Computed values

Crystal & Space group & System & Functional & Remark & Surface energy σ [J m⁻²] & measured \\
\hline
GaY$_{2}$Ge$_{2}$(031) & Immm & - & r²SCAN & - & 1.02 & - \\
Ag2ZnSiS4 & Pc & (10-2) surface & r²SCAN+rVV10 & - & 0.59 & - \\
Fe$_{2}$GdSiC(112) & Cmcm & - & r²SCAN & - & 1.71 & - \\
AgLa$_{4}$Te$_{3}$(121) & P2/c & - & r²SCAN & - & 0.51 & - \\
BeCdSn$_{2}$P$_{4}$(114) slab & I-4 & - & r²SCAN & may be polar & 0.83 & - \\
CuGeAsSe & Pmn21 & (010) surface & r²SCAN & - & 0.46 & - \\
Bi$_{6}$Y$_{17}$LuO$_{36}$(001) & P1 & - & r²SCAN & may be polar & 1.11 & - \\
Er$_{2}$InTe(010) slab & Cmcm & - & r²SCAN & - & 0.39 & - \\
V$_{8}$N(20$\bar{1}$) & C2/m & - & r²SCAN & - & 2.79 & - \\
C16 NiZr$_{2}$(112) & - & nonmagnetic calculation & r²SCAN+rVV10 & - & 2.18 & - \\
CuTa$_{2}$(114) & I4/mmm & - & r²SCAN & - & 2.51 & - \\
Al$_{11}$O$_{15}$N(101) & P1 & - & r²SCAN+rVV10 & - & 2.22 & - \\
iron cobaltite(103) & Imma & - & r²SCAN & may be polar & 1.38 & - \\
YKTe$_{2}$(10$\bar{1}$7) & R$\bar{3}$m & - & r²SCAN+rVV10 & - & 0.46 & - \\
In$_{2}$RaP$_{2}$(21$\bar{3}$0) & P6$_{3}$/mmc & - & r²SCAN & - & 0.64 & - \\
CaGe4O9 & P321 & (10-10) surface & r²SCAN & perhaps lowered by a distortion & 1.00 & - \\
GaZrRh$_{2}$(114) & I4/mmm & - & r²SCAN & - & 2.02 & - \\
Zn$_{2}$Cd$_{2}$TeSe$_{3}$(11$\bar{1}$) & C2 & - & r²SCAN+rVV10 & - & 0.47 & - \\
MgNa$_{2}$Br$_{4}$(010) & Pbam & - & r²SCAN+rVV10 & - & 0.29 & - \\
InGeTe(0001) & R$\bar{3}$m & - & r²SCAN & - & 0.03 & - \\
Ta$_{5}$Ge$_{3}$(310) & I4/mcm & - & r²SCAN+rVV10 & - & 2.54 & - \\
In$_{7}$BSe$_{20}$(10$\bar{1}$) & Cm & - & r²SCAN+rVV10 & - & 0.15 & - \\
NdNiGa & Pnma & (101) surface, no spin & r²SCAN & - & 0.97 & - \\
TlPbCuAs2S5 & P-1 & (112) surface & r²SCAN & - & 0.22 & - \\
nickel ferrite(210) & P4$_{1}$22 & - & r²SCAN+U+rVV10 & - & 1.82 & - \\
InNiLa(11$\bar{2}$1) & P$\bar{6}$2m & alternative termination, non-spin-polarized & r²SCAN & - & 1.04 & - \\
OsGa3 & P42/mnm & (100) surface & r²SCAN+rVV10 & may be polar & 1.87 & - \\
CuLa$_{3}$N$_{3}$(110) & P4/mmm & - & r²SCAN & - & 0.79 & - \\
alpha-zirconium(21$\bar{3}$0) & - & - & r²SCAN & - & 1.81 & Zr (α (hcp), P63/mmc): mean surface energy 1.9 J/m² \\
InRe4C14O14I3 & C2/c & (001) surface & r²SCAN+rVV10 & - & 0.08 & - \\
ReNb$_{4}$(11$\bar{2}$3) & R$\bar{3}$m & - & r²SCAN & - & 2.94 & - \\
TmCu2Ge2 & I4/mmm & (103) surface & r²SCAN & - & 1.04 & - \\